1. Na3GdF7 (P1): r2SCAN shifted to the HSE06 gap refractive index at 589 nm (at 38° from a) 1.41, refractive index at 589 nm (at 39° from b) 1.44, refractive index at 589 nm (nearly perpendicular to the ab plane) 2.58
2. rubidium gold bromide RbAuBr3 (C2/m): r2SCAN+rVV10 shifted to the HSE06 gap refractive index at 589 nm 1.81
3. CsLi3Np2S6 (C2/m): r2SCAN+rVV10 shifted to the HSE06 gap refractive index at 589 nm (at 19° from c) 2.22, refractive index at 589 nm (at 25° from a) 2.49, refractive index at 589 nm (along b) 2.75
4. Cs2CuPdO4 (Amm2): r2SCAN shifted to the HSE06 gap refractive index at 589 nm 1.27
5. calcium lanthanum vanadium oxide CaLaV2O6 (Pm): r2SCAN+U shifted to the HSE06 gap refractive index at 589 nm 2.39
6. C11H8N4 (P21/m): r2SCAN+rVV10 shifted to the HSE06 gap refractive index at 589 nm (at 26° from a) 1.59, refractive index at 589 nm (at 35° from c) 1.93, refractive index at 589 nm (along b) 4.69
7. TlMg(SO4)2 (R-3): r2SCAN shifted to the HSE06 gap refractive index at 589 nm 0.81
8. RbCuMgCl6 (C2): r2SCAN+rVV10 shifted to the HSE06 gap refractive index at 589 nm 1.34
9. BaGeMoO5 (C2/c): r2SCAN+U shifted to the HSE06 gap refractive index at 589 nm 1.53
10. Na3Tl3OsO8 (C2/m): r2SCAN shifted to the HSE06 gap refractive index at 589 nm 1.90
11. Cs2Pb2TeS2 (C2/m): r2SCAN shifted to the HSE06 gap+SOC refractive index at 589 nm 2.39
12. Ru2OBr8 (C2/m): r2SCAN+rVV10 shifted to the HSE06 gap refractive index at 589 nm 2.39